Simulation summary

With PET-OMAD-S (machine-learned potential), we obtain for In2AlAs3 [Cc, #9] (biaxially strained by +1% in the (010) plane) an average volume per atom of 26.6 Å³ per atom. With CHGNet 0.3.0 (machine-learned potential), we obtain for SrFeCO2 [P4/mmm, #123] (ε = +1.5% along [001], all other strain components zero) a strain energy per atom of 1.839 meV atom⁻¹ and a uniaxial tensile stress (negative in compression) of 3.059 GPa. Calculations on WReSeTe3 [P3m1, #156] with optB88-vdW yield a D(E) averaged from about 0.2 eV below to about 0.2 eV above E_F of 0.519 states/eV per atom. With PBEsol, we obtain for LiPSe2 [Cm, #8] (remark: doubtful: the gap is so narrow that the bands may be inverted) an effective mass of electrons of 0.04 m_e.